Computed values

Within r²SCAN, a free-standing 1.11 nm thick (0001) film of MoP (P-6m2) (7 atomic layers, both faces Mo-terminated, with 5.5 H atoms/nm² adsorbed in an ordered layer on the top face, 300 K, current along [11-20]) (remark: not checked against measurements) is found to have a ballistic Landauer conductance per width of 7.08 G₀/nm, a Sharvin conductance per unit area of 0.493 ×10¹⁵ S/m², a ballistic conductance per area normalized to the bulk value of 0.822, an electrical conductivity normalized to the bulk value for the same constant relaxation time of 0.382 and a fraction of the adsorbate-free film's ballistic conductance along the same lattice direction of 0.873. A free-standing 1.07 nm thick (0001) film of Ru (#194) (thickness: 5 atomic layers, top-side adsorbate: ordered H at 7.9 atoms/nm², temperature: 300 K, transport direction: [11-20]) was studied in r²SCAN (remark: not checked against measurements), where its ballistic conductance per width G/W at -0.2 eV relative to the Fermi level equals 19.1 G₀/nm, its ballistic conductance per width G/W at -0.1 eV relative to the Fermi level equals 20.8 G₀/nm, its ballistic conductance per width G/W at +0.1 eV relative to the Fermi level equals 21.4 G₀/nm and its ballistic conductance per width G/W at +0.2 eV relative to the Fermi level equals 21.3 G₀/nm. A free-standing 0.61 nm thick (100) film of Al3Sc (Pm-3m) (3 atomic layers, both faces Al-terminated, with 6 H atoms/nm² adsorbed in an ordered layer on the top face, 300 K, current along [011]) was studied in r²SCAN (remark: not checked against measurements), where its ballistic conductance per width G/W at -0.2 eV relative to the Fermi level equals 5.48 G₀/nm, its ballistic conductance per width G/W at -0.1 eV relative to the Fermi level equals 5.35 G₀/nm, its ballistic conductance per width G/W at +0.1 eV relative to the Fermi level equals 5.28 G₀/nm and its ballistic conductance per width G/W at +0.2 eV relative to the Fermi level equals 4.80 G₀/nm. A free-standing 0.74 nm thick (111) film of NiAl (#221) (9 atomic layers, Al-terminated on both sides, ordered Cl adlayer of 7.1 atoms/nm² on the top surface, T = 300 K, transport along [10-1]) was studied in PBEsol on rescaled r2SCAN geometries (remark: not checked against measurements), where its ballistic conductance per width G/W at -0.2 eV relative to the Fermi level equals 7.41 G₀/nm, its ballistic conductance per width G/W at -0.1 eV relative to the Fermi level equals 8.13 G₀/nm, its ballistic conductance per width G/W at +0.1 eV relative to the Fermi level equals 9.88 G₀/nm and its ballistic conductance per width G/W at +0.2 eV relative to the Fermi level equals 10.2 G₀/nm. A free-standing 4.98 nm thick (111) film of Pt (#225) (22 atomic layers thick, [1-21] transport direction, T = 300 K) was studied in PBEsol (remark: not checked against measurements), where its ballistic Landauer conductance per width equals 115 G₀/nm, its Sharvin conductance per unit area equals 1.80 ×10¹⁵ S/m², its ballistic conductance per area normalized to the bulk value equals 0.831 and its electrical conductivity normalized to the bulk value for the same constant relaxation time equals 0.721. Within r²SCAN, a free-standing 0.75 nm thick (100) film of RuAl (#221) (5 atomic layers, Al-terminated on both sides, ordered Cl adlayer of 5.6 atoms/nm² on the top surface, T = 300 K, transport along [010]) (remark: not checked against measurements) is found to have a ballistic Landauer conductance per width of 5.88 G₀/nm, a Sharvin conductance per unit area of 0.610 ×10¹⁵ S/m², a ballistic conductance per area normalized to the bulk value of 0.482, an electrical conductivity normalized to the bulk value for the same constant relaxation time of 0.432 and a fraction of the adsorbate-free film's ballistic conductance along the same lattice direction of 1.22. Within PBEsol on rescaled r2SCAN geometries, a free-standing 1.1 nm thick (100) film of Mo (Im-3m) (7 atomic layers, with 10.1 Cl atoms/nm² adsorbed in an ordered layer on the top face, 300 K, current along [011]) (remark: not checked against measurements; the adsorbed atoms are so close that they probably repel and overlap) is found to have a ballistic Landauer conductance per width of 12.4 G₀/nm, a Sharvin conductance per unit area of 0.878 ×10¹⁵ S/m², a ballistic conductance per area normalized to the bulk value of 0.711 and an electrical conductivity normalized to the bulk value for the same constant relaxation time of 0.339. A free-standing 1.12 nm thick (111) film of RhAl (#221) (13 atomic planes, both outermost planes Al, [10-1] transport at 300 K) was studied in RPBE on rescaled r2SCAN geometries (remark: not checked against measurements), where its ballistic conductance per width G/W at -0.2 eV relative to the Fermi level equals 8.16 G₀/nm, its ballistic conductance per width G/W at -0.1 eV relative to the Fermi level equals 8.33 G₀/nm, its ballistic conductance per width G/W at +0.1 eV relative to the Fermi level equals 7.30 G₀/nm and its ballistic conductance per width G/W at +0.2 eV relative to the Fermi level equals 5.36 G₀/nm. Within r²SCAN, a free-standing 1.07 nm thick (001) film of TiSi₂ (#70) (a < b < c setting, 5 atomic layers thick, ordered N adlayer on the top surface at 5.1 atoms/nm², T = 300 K, transport along [1-10]) (remark: not checked against measurements) is found to have a ballistic Landauer conductance per width of 4.69 G₀/nm, a Sharvin conductance per unit area of 0.341 ×10¹⁵ S/m², a ballistic conductance per area normalized to the bulk value of 0.548 and an electrical conductivity normalized to the bulk value for the same constant relaxation time of 0.306. Within r²SCAN, a free-standing 0.59 nm thick (101) film of MoSi₂ (#139) (6-atomic-layer slab, both surfaces Si-terminated, unrelaxed spacing of 0.99 Å to the subsurface Mo layer, ordered Cl adlayer (7.4 atoms/nm²) on the top surface, T = 300 K, transport along [1-1-1]) (remark: not checked against measurements; the adsorbed atoms are so close that they probably repel and overlap) is found to have a ballistic Landauer conductance per width of 2.71 G₀/nm, a Sharvin conductance per unit area of 0.355 ×10¹⁵ S/m², a ballistic conductance per area normalized to the bulk value of 2.62, an electrical conductivity normalized to the bulk value for the same constant relaxation time of 1.62 and a fraction of the adsorbate-free film's ballistic conductance along the same lattice direction of 0.586. Within PBEsol on rescaled r2SCAN geometries, a free-standing 0.4 nm thick (100) film of Al (#225) (2 atomic layers thick, [011] transport direction, T = 300 K) (remark: not checked against measurements) is found to have a ballistic conductance per width G/W at -0.2 eV relative to the Fermi level of 8.32 G₀/nm, a ballistic conductance per width G/W at -0.1 eV relative to the Fermi level of 8.41 G₀/nm, a ballistic conductance per width G/W at +0.1 eV relative to the Fermi level of 8.61 G₀/nm and a ballistic conductance per width G/W at +0.2 eV relative to the Fermi level of 9.29 G₀/nm. A free-standing 0.69 nm thick (111) film of TiAl (#123) (slab of 3 atomic layers, T = 300 K, current in the [1-10] direction, Miller indices based on the 4-atom cell) was studied in RPBE on rescaled r2SCAN geometries (remark: not checked against measurements; functionals differ widely on its moments), where its ballistic conductance per width G/W at -0.2 eV relative to the Fermi level equals 4.58 G₀/nm, its ballistic conductance per width G/W at -0.1 eV relative to the Fermi level equals 4.67 G₀/nm, its ballistic conductance per width G/W at +0.1 eV relative to the Fermi level equals 5.35 G₀/nm and its ballistic conductance per width G/W at +0.2 eV relative to the Fermi level equals 5.88 G₀/nm.